Calculated properties

| crystal | space group | system | functional | remark | defect formation energy [eV] |
|---|---|---|---|---|---|
| HfZrCS | R3m | neutral vacant zirconium site, 28-atom cell, chemical potentials of the pure elements | r²SCAN+SOC | doubtful: it includes the strain energy of another functional's geometry | 4.7 |
| V14MoIr | P4/mmm | neutral Ir-on-V antisite (site 2 of 5), 32-atom cell, from the pure elements | SevenNet-l3i5 (machine-learned potential) | - | -0.7 |